Computed values

With r²SCAN, we obtain for Cd on Zr's site in ZrSiO4 (space group I41/amd) a Bader charge of the Cd atom in charge state 0 of 1.44 e and a Bader charge of the Cd atom in charge state -2 of 1.45 e.